| Compound | Symmetry | System | Theory | Remark | log10 of the equilibrium concentration of dissolved F in atoms per host atom at 100 °C | log10 of the equilibrium concentration of dissolved F in atoms per host atom at 400 °C | log10 of the equilibrium concentration of dissolved F in atoms per host atom at 800 °C |
|---|---|---|---|---|---|---|---|
| Pt | Fm-3m | F_i, p(HF) = p(H2) = 1 bar, assuming no compound formation | r2SCAN | not checked against measurements; run without spin, though r2SCAN would give the crystal moments | -72.7 | -42.2 | -28.0 |
| W | Pm-3n | F–vacancy complex, the lowest of the inequivalent W sites, vacancies in equilibrium, under 1 bar each of HF and H2, if no compound forms | r2SCAN | not checked against measurements | -74.1 | -42.8 | -28.2 |